First-principles data

Q: What does r²SCAN give for MgGa2SnAs4 in I-42m?
A: The average volume per atom is 25.1 Å^3/atom.